DFT-HSE06 run on InGa2PAs2 [I-4m2] finished: cell volume per atom = 23.8 A^3/atom
LDA (VWN) run on AgRhCuSi [F-43m], on the lattice of IrRhCuSi finished: N(E) within ~0.2 eV of EF = 0.434 states/eV per atom, Fermi velocity averaged over the Fermi surface = 7.462 10⁵ m/s
DFT-r2SCAN run on MgBeSi2P4 [I-4, no. 82] finished: cell volume per atom = 18.8 A^3/atom
DFT-PBEsol run on BiCuHfS4 [Imma] finished: lowest zone-centre optic mode frequency (negative when imaginary) = 38.38 cm^-1, average lattice thermal conductivity at room temperature = 3.731 W/m·K, directionally averaged lattice thermal conductivity at room temperature without isotope scattering = 3.736 W/m·K